Within r²SCAN, trigonal Zr6Ti7B16 (zirconium titanium boride) (P-3m1) is found to have a calculated E_gap of 0.00 eV. RbKPtC2 (P-3m1) was studied in r²SCAN+rVV10, where its bulk modulus K equals 44 GPa. Within r²SCAN+rVV10, tetragonal Rb2PtBr2Cl3 (I4/mmm) is found to have a magnetic moment of 0.00 μ_B/atom. Within r²SCAN, monoclinic Cu7Rh2O8 (copper rhodium oxide) (C2/m) is found to have an E_f of -0.68 eV atom⁻¹. Measurements on ScF3 (Pm-3m) find a formation enthalpy of -4.2214 eV/atom (298 K). Within r²SCAN, orthorhombic ScF3 (scandium fluoride) (Pnma) is found to have an E_f of -4.22 eV atom⁻¹. trigonal Si2O3ClF (P3) was studied in r²SCAN, of the electrons alone, at long wavelengths, where its refractive index equals 1.434 and its double refraction equals 0.029. Within r²SCAN, orthorhombic Mn2CoH7 (manganese cobalt hydride) (Imm2) is found to have an E_f of -0.04 eV atom⁻¹. tetragonal KLaTi2O6 (potassium lanthanum titanium oxide) (I-42m) was studied in DD-r²SCANH with spin-orbit coupling, where its bandgap difference (lowest direct − fundamental, DD-r2SCANH) equals 0.00 eV.